We ran GGA-PBEsol on the (010) Hg2MgTe3 surface [Cc, No. 9] (20.6 Å film) and found that its E_surf is 0.27 J/m².